Crystal	Space group	Theory	Remark	E_form [eV atom⁻¹]	experiment
MnAl2Ge	Cmcm, orthorhombic	SCAN+rVV10	doubtful: it includes the strain energy of another functional's geometry	-0.13	-
Co3Ir2Si5	C2/m	DFT (PBEsol)	-	-0.45	-
TiMoAs	P-62m, hexagonal	MS-B86bl	doubtful: it includes the strain energy of another functional's geometry	-0.67	-
Li2SnF6	P312	DFT (PBEsol)	-	-2.73	-
Cu3Sn2Sb	P4/mmm, tetragonal	DFT-LDA	-	0.32	-
Y2CI2	P-3m1, trigonal	rev-vdW-DF2	-	-1.26	-
MnIr2Zn	Fm-3m, cubic	MS-PBEl	not the ground state	-0.24	-
BaPb	P63/mmc	MACE-MPA-0 (machine-learned potential)	-	-0.42	BaPb (Cmcm): formation enthalpy = -150 kJ/mol, or -0.7773 eV/atom
AuBiS2	R-3m, rhombohedral	PBEsol+D3	doubtful: it includes the strain energy of another functional's geometry	-0.21	-
ordered Sn0.5Ge0.5GaP2	Fmm2, orthorhombic	HSE06 hybrid DFT	doubtful: it includes the strain energy of another functional's geometry	-0.09	-
V6NO	R-3, rhombohedral	vdW-DF-cx	doubtful: it includes the strain energy of another functional's geometry	-0.98	-
CoNiCu	P4/nmm, tetragonal	RPA@PBEsol	doubtful: it includes the strain energy of another functional's geometry	-0.01	-